We ran HSE06@PBE on the (100) surface of In2GaN3 (Cmc21) (10.4 Å film) and found that its calculated band gap is 1.3 eV.
We ran PBEsol on In2Al2As3Sb (Amm2) and found that its bulk modulus B0 is 59 GPa.